| compound | symmetry | theory | volume [Å³ per atom] |
|---|---|---|---|
| rhombohedral Ga2NAs | #160 | r2SCAN | 16.8 |